Calculated properties

Within PBEsol, Ga:HfO<sub>2</sub> in the non-polar Pbcn phase, with Ga on 18.8% of cation sites and compensating V_O on 4.69% of O sites (unstressed, disorder represented by a single Hf<sub>26</sub>Ga<sub>6</sub>O<sub>61</sub> quasirandom cell) (remark: not checked against measurements) is found to have a ΔE relative to the polar Pca2_1 phase of 22.7 meV per formula unit. monoclinic (P21/c) ZrO2 with Yb on 18.8% of the cation sites and compensating vacancies on 4.69% of the O sites (stress-free, one quasi-random Zr26Yb6O61 cell) was studied in r2SCAN+rVV10 (remark: not checked against measurements; the polar phase is strongly distorted; the monoclinic phase is strongly distorted), where its ΔE relative to the polar Pca2_1 phase equals -9.5 meV per formula unit. Within r2SCAN+rVV10, Er:Hf<sub>0.5</sub>Zr<sub>0.5</sub>O<sub>2</sub> in the antipolar Pbca phase, 18.8 cation% Er, with compensating V_O on 4.69% of O sites (unstressed, disorder represented by a single Hf<sub>13</sub>Zr<sub>13</sub>Er<sub>6</sub>O<sub>61</sub> quasirandom cell) (remark: not checked against measurements; the polar phase is strongly distorted; a more distorted form of the stress-free polar phase is lower; the antipolar phase is strongly distorted; a more distorted form of the stress-free antipolar phase is lower) is found to have a ΔE relative to the polar Pca2_1 phase of -20.6 meV per formula unit. Mn-substituted m-phase Hf<sub>0.5</sub>Zr<sub>0.5</sub>O<sub>2</sub> (P21/c) with a Mn cation fraction of 9.38% and a compensating O-vacancy fraction of 4.69% (unstressed, disorder represented by a single Zr<sub>15</sub>Hf<sub>14</sub>Mn<sub>3</sub>O<sub>61</sub> quasirandom cell) was studied in LDA (remark: not checked against measurements), where its ΔE relative to the polar Pca2_1 phase equals -33.3 meV per formula unit.